DFT results

Cr3MnB8 (R-3m), without spin polarization
functional: DFT (r2SCAN)
bulk modulus: 299 GPa

BaTa5Ni3 (Cmme)
functional: DFT (r2SCAN)
density: 10.19 g/cm³
energy above competing phases: 396 meV/atom
cohesive energy: 6.03 eV/atom
states at Fermi level: 1.01 per eV per atom